Computed values

an unsupported (111) nanosheet comprising 6 cationic layers of orthorhombic Pca21-ZrO2 (polar axis c, 1×2 cell, with 2 × (OH⁻ added on the positive face and H⁺ added on the negative face), doped with 1 Si for Zr per 92 Å² cell, dopants in the outermost cation layer at the polarization's positive face) was studied in one-shot HSE06 on r²SCAN+rVV10 orbitals and geometries (remark: the same calculation in r2SCAN+rVV10 missed its lab check; includes a lasting rearrangement of the host), where its energy of segregation from the middle of the slab (negative if exothermic) equals -1.773 eV per Si.